Calculated properties

HSE06 on r²SCAN geometries run on amorphous In-Ga-Zn oxide (In:Ga:Zn = 1:3:6), O atom (neighbours Ga at 1.92 Å (which has 4 O), Zn at 1.99 Å (4 O), Zn at 2.01 Å (4 O), Zn at 2.07 Å (4 O); 2.55 Å from the defect) at an O vacancy (charge +2; the missing O was bonded to 4 Zn; nearest metals Zn at 2.2 Å, Zn at 2.3 Å, Zn at 2.5 Å, Zn at 2.6 Å and Zn at 2.7 Å) (remark: such values missed their lab check; a learned potential made the glass) finished: ¹⁷O quadrupolar coupling constant C_Q = 2.80 MHz, η_Q = 0.35
CCSD(T)//ωB97X-D3(BJ) run on the gas-phase dissociative ionization e⁻ + AlMe(OSiMe3) → Al(OSiMe3)⁺ + CH3 + 2 e⁻ (remark: not checked against measurements) finished: E_th (thermochemical, 0 K) = 9.93 eV
ωB97X-D3(BJ) run on gaseous GeH(NH2)2, name: diamidohydridogermanium finished: distance between the central Ge atom and a coordinating H atom = 1.558 angstrom, distance between the central Ge atom and a coordinating N atom = 1.848 angstrom, minimum bond angle θ(H–Ge–N) = 106 degrees, largest hydrogen–germanium–nitrogen bond angle = 109 degrees, angle N-Ge-N = 104 degrees
DFT-r2SCAN run on TiSi2 [Fddd], free-standing 1.7 nm thick (001) film, a < b < c setting, 8 atomic planes, 300 K, I ∥ [1-10], atomic-sphere projection finished: fraction of the ballistic conductance carried by layer 1 from the top (Ti/Si) = 19.2 %, fraction of the ballistic conductance carried by layer 2 from the top (Ti/Si) = 10.0 %, fraction of the ballistic conductance carried by layer 3 from the top (Ti/Si) = 10.7 %, fraction of the ballistic conductance carried by layer 4 from the top (Ti/Si) = 10.1 %
r²SCAN with a full core hole run on amorphous ternary oxide containing indium and zinc in a mole ratio of 1 to 1, O atom (of a hydroxyl; neighbours Zn at 2.04 Å (which has 4 O), Zn at 2.05 Å (4 O), In at 2.24 Å (6 O); H at 0.970 Å; 0.97 Å from the defect) at interstitial H (charge +1; as a hydroxyl; nearest metals Zn at 2.5 Å, Zn at 2.5 Å, In at 2.8 Å, In at 2.9 Å and In at 3.1 Å) (remark: such values missed their lab check; a learned potential made the glass) finished: O K-edge XAS onset shift vs. the same atom in the defect-free structure = 2.14 eV, centre-of-gravity shift of the O K-edge absorption spectrum with respect to the same atom in the defect-free cell = 1.21 eV
DD-r²SCAN run on monoclinic HfO2 [P21/c], La on Hf's site, net spin 1 μB at charge 0 and 0 μB at charge -1 finished: ΔQ in the one-dimensional configuration coordinate diagram (0/-1) = 3.71 amu^½ Å, ΔR_max between charge states 0 and -1 = 0.26 angstrom
transition-state theory on r²SCAN+rVV10 run on amorphous SiBCN with 8% H (modelled as Si28B24N54C8H10), reaction Si-C + H2 → Si-H + H-C of one molecule with one Si-C bond, at one 1.77 Å bond picked for a low transition state and for a low product, with the attacked Si bonded to 2 N and 1 C, and the leaving C to 1 B and 2 Si at angles of 110° and 117° to the bond (remark: not checked against measurements; the glass is a bond-switching model; other bonds change too; the attacked bond doesn't fully break; no tunnelling or back reaction) finished: log₁₀ A (pre-exponential factor A in s⁻¹, with zero-point correction, 25 °C) = 10.2, log₁₀ A (pre-exponential factor A in s⁻¹, with zero-point correction, 400 °C) = 10.1, log₁₀ A (pre-exponential factor A in s⁻¹, with zero-point correction, 900 °C) = 9.9
DFT-PBEsol run on polar orthorhombic (Pca21) ZrO2 with Gd on 6.25% of the cation sites and compensating vacancies on 1.56% of the O sites, (001) film at +1% biaxial strain, one quasi-random Zr30Gd2O63 cell, uniform polarization reversal with the polar and spacer layers swapping roles (remark: the same calculation in r2SCAN+rVV10 missed its lab check; real films switch at far lower fields) finished: intrinsic E_c from the steepest slope of the path (forward) = 5.9 MV/cm, homogeneous-switching coercive field from the path's steepest slope, backward = 6.1 MV/cm
HSE06 on r²SCAN geometries run on amorphous ternary oxide containing gallium and zinc in a mole ratio of 1 to 1, O atom (bonded to 2 Ga and 1 Zn; 2.81 Å from the defect) at interstitial H (charge -1; as H on metal; nearest metals Zn at 1.6 Å, Ga at 2.2 Å, Ga at 2.4 Å, Ga at 2.9 Å and Ga at 3.0 Å) (remark: such values missed their lab check; a learned potential made the glass; usually not the lowest form at this charge) finished: ¹⁷O quadrupolar coupling constant C_Q = 5.13 MHz
r²SCAN+rVV10 run on unsupported 6-cation-layer slab model of the rutile (P42/mnm) GeO2 (101) surface, pristine surface (remark: not checked against measurements) finished: effective coordination number (ECN) in cation layer 1 from the surface, top and bottom averaged = 4.1, effective coordination number (ECN) in cation layer 2 from the surface, top and bottom averaged = 6.0, effective coordination number (ECN) in cation layer 3 from the surface, top and bottom averaged = 6.0
DFT-HSE06 run on regular Si atom (as a self-trapping site) near the interface of monoclinic HfO2(001) on amorphous SiO2, a-SiO2 side, 0.6 Å from interface 1, site with 4 O nearest neighbors (remark: one site in one model; a metastable level; includes a wider rearrangement of the stack; the carrier is trapped on other atoms nearby; this method missed its lab check) finished: E_t − E_V (-1/-2, m-HfO2) = 4.75 eV, (-1/-2) CTL below the CBM of m-HfO2 = 0.93 eV, (-1/-2) charge transition level above the VBM of amorphous SiO2 = 5.30 eV, (-1/-2) charge transition level below the CBM of amorphous SiO2 = 2.18 eV
ωB97M-V/SMD//B3LYP-D4 with no outer waters run on the aqueous equilibrium [Zr(C2H4NO2)(OH)3(H2O)] + C2H5NO2 ⇌ [Zr(C2H4NO2)2(OH)2(H2O)] + H2O, ligand, in any protonation state: glycinate (remark: not checked against measurements, and ωB97M-V/SMD's mean absolute error on binding constants is 8.1 log units) finished: logarithm of the equilibrium constant (log_10 K) at 25 °C = 3.6, standard reaction free energy ΔG° at 25 °C = -20.4 kJ mol⁻¹
ωB97M-V//ωB97X-D3(BJ) run on gas-phase dissociation ZnH(tBu)⁺ → ZnH + tBu⁺ (remark: not checked against measurements; unsure, as CCSD(T) disagrees) finished: dissociation energy D_0 = 1.16 eV
rev-vdW-DF2 run on amorphous SiO2 surface carrying 4.1 × 10¹⁴ OH/cm², band of the rock of CH3 bonded to N (mixed with the antisymmetric deformation of CH3 bonded to N; the highest in wavenumber of 6 such; one mode per cell) at the reacting site after the step O-H* + SiMe2(NMe2)2 → O-SiMe(NMe2)2* + CH4, computational cell 1.5 nm² in area (remark: not checked against measurements; one small patch, and a learned potential made the glass; the product may have lower forms) finished: out-of-plane IR intensity per cell = 5.5 km/mol
HISS run on single oxygen vacancy co-decorated with H and F near the amorphous SiO2/amorphous InGaZnO4 heterointerface, a-SiO2 side of interface 1, d = 5.6 Å (remark: one site in one model; one charge is only metastable; the same calculation in HSE06 missed its lab check) finished: (+2/0) charge transition level above the VBM of amorphous InGaZnO4 = 4.34 eV
HSE06 (partly with r²SCAN force constants) + T-matrix and Boltzmann transport run on ZB GaAs, substitutional C impurity at the Ga site (C_Ga), charge 0, 1 unpaired e⁻, defect conc. 1E20/cm³ (remark: the same calculation in r2SCAN missed its lab check; leaves out scattering by the defect's spin or reorientation; the change in the bonds probably reaches beyond the atoms calculated; from a small supercell, whose images affect the defect strongly) finished: average inverse phonon lifetime due to defects at 0.5 THz = 0.047 ns⁻¹, average inverse phonon lifetime due to defects at 1 THz = 0.89 ns⁻¹, average inverse phonon lifetime due to defects at 1.5 THz = 6.5 ns⁻¹, average inverse phonon lifetime due to defects at 2 THz = 30 ns⁻¹, average inverse phonon lifetime due to defects at 3 THz = 64 ns⁻¹, average inverse phonon lifetime due to defects at 4 THz = 32 ns⁻¹
ωB97M-V//ωB97X-D3(BJ) run on gaseous MoCp(CO)2(NO), name: dicarbonyl(cyclopentadienyl)(nitrosyl)molybdenum (remark: not checked against measurements) finished: EA_v = 0.17 eV, adiabatic EA = 0.85 eV, VDE (anion) = 1.66 eV
r²SCAN+rVV10 run on (110) surface of rutile (P42/mnm) TiO2, bare, lowest termination found (remark: not checked against measurements) finished: surface energy = 0.89 J/m²
r²SCAN-D4//ωB97X-D3(BJ) run on gaseous ZnEt, name: ethylzinc (remark: not checked against measurements) finished: VIE = 7.20 eV, adiabatic ionization potential = 7.09 eV, EA_v = 0.60 eV, adiabatic EA = 0.68 eV, VDE (anion) = 0.72 eV
DFT-r2SCAN run on amorphous In-Ga-Zn oxide (In:Ga:Zn = 1:1:2), O atom (bonded to 1 In, 1 Ga and 1 Zn; 2.53 Å from the defect) at an O vacancy (charge 0; the missing O was bonded to 1 In, 1 Ga and 1 Zn; nearest metals Ga at 1.4 Å, In at 1.8 Å, Zn at 2.4 Å, Zn at 3.2 Å and Zn at 3.3 Å) (remark: such values missed their lab check; a learned potential made the glass) finished: ¹⁷O quadrupolar coupling constant C_Q = 5.16 MHz, η_Q = 0.22
r²SCAN+rVV10//rev-vdW-DF2 run on the reaction IrH(PF3)4* + H* → Ir(PF3)4* + H2* on Al/Ir-terminated IrAl(110) (remark: this method puts whole depositions too far uphill) finished: reaction energy relative to isolated adsorbed species, without coadsorbate interactions = -0.13 eV
ωB97M-V without VV10//ωB97X-D3(BJ) run on gaseous GaMe2(NEt2), name: (diethylamido)dimethylgallium finished: net dipole moment = 0.02 D
ωB97M-V//ωB97X-D3(BJ) run on gaseous GeCl3(NiPr2), name: trichloro(diisopropylamino)germane finished: N 2p contribution to the orbital from which the electron is removed in vertical ionisation = 69 %, C 2p contribution to the orbital from which the electron is removed in vertical ionisation = 16 %, Cl 3p contribution to the orbital from which the electron is removed in vertical ionisation = 5 %, r_rms of the orbital vacated on vertical ionisation = 1.7 angstrom
harmonic transition-state theory on rev-vdW-DF2 run on the reaction RhCl* → Rh* + Cl* on Al/Rh-terminated RhAl(110) (remark: this method missed its lab check on barriers) finished: decadic logarithm of the forward rate coefficient in s⁻¹ at 200 °C = 11.4, decadic logarithm of the forward rate coefficient in s⁻¹ at 300 °C = 11.6, decadic logarithm of the forward rate coefficient in s⁻¹ at 400 °C = 11.8, base-10 logarithm of the per-site reverse rate constant in s⁻¹ at 300 °C and unit coverages = 11.0